Simulation summary

compound & symmetry & functional & optical dielectric constant calculated with r2SCAN \\
\hline
Zn10Ni3O16 & C2/m & DFT (r2SCAN) & 7.49 \\
Bi$_{2}$O$_{3}$ & C2/c & DFT (r2SCAN) & 5.46 \\